Calculated properties

At the PBEsol on r2SCAN+rVV10 geometries level, a free-standing HfO2 slab (parent phase: polar orthorhombic Pca21, orientation: (101), cation layers: 12) (polar axis c, with 1 × (OH⁻ added on the positive face and H⁺ added on the negative face) per 36 Å² cell) (remark: not checked against measurements; the bare film is only metastable) shows a reaction energy relative to the bare film per pair of charges added to the surfaces, with uptake of H2O (negative if favorable) of -3.910 eV. According to r2SCAN+rVV10, the band of the C-O stretch of O bonded to C and two Mo (the lower in wavenumber of 2 such; one mode per cell) at the reacting site after the step CoCp(CO)2 → Co(C5H5)(CO)* + CO* on clean Mo(110) (1.1 nm² cell) (remark: such values missed their lab check in r2SCAN+rVV10; the product may have lower forms) has a harmonic vibrational frequency of 1118 cm⁻¹ and a harmonic wavenumber with deuterium substituted for hydrogen of 1118 cm⁻¹. At the HSE06 on r2SCAN geometries level, InAlP2(P-4m2):Si_P 6.25%, 1.4×10²¹ cm⁻³ (ordered alloy, periodic array of neutral dopants, at the undoped r2SCAN lattice, no spin-orbit coupling) (remark: not checked against measurements; unreliable, as the coarse k-mesh may polarize the carriers falsely; its carriers are neither clearly free nor bound) shows a supercell magnetic moment per dopant atom of 1 μ_B, a local magnetization on Si of 0.14 μ_B and a magnetic moment on the atoms neighboring Si of 0.13 μ_B. At the HISS level, Si_Al point defect close to the interface of amorphous Al2O3 on amorphous InGaZnO4 (0.9 Å into the amorphous Al2O3 from interface 1, at a site bonded to 4 O) (remark: one site in one model; shallow levels aren't counted) shows a stable charge state across the a-InGaZnO4 band gap of 1 e.